Q: What does r2SCAN give for tetragonal Sr2Ag4In3Al (P-4m2, no. 115)?
A: The unsigned quadrupole coupling constant (QCC) of Al is 3.79 MHz and the highest-frequency Al NQR line is 1.14 MHz.

Q: What does r2SCAN give for rhombohedral Ca6Cr2N6H (R-3, no. 148)?
A: The G is 68.5 GPa, the elastic modulus (E) is 165 GPa, the lateral contraction ratio ν is 0.21, the ρ_calc is 3.35 g/cm^3, the bulk modulus of elasticity is 94.5 GPa and the universal anisotropy index (5G_V/GR + KV/KR − 6) is 0.01.

Q: What does r2SCAN give for tetragonal HfV4Mn5 (P4/mmm, no. 123)?
A: The unsigned on-site spin magnetic moment (Hf, w/ SOC) is 0.57 Bohr magnetons, the unsigned on-site spin magnetic moment (V, w/ SOC) is 2.05 Bohr magnetons and the net spin moment μS from a spin-orbit calculation is 3.47 μB per formula unit.

Task: estimate the r2SCAN result for orthorhombic TiRu4Si3 (Pmmm, no. 47).
Answer: density of electronic states at εF 0.15 per eV per atom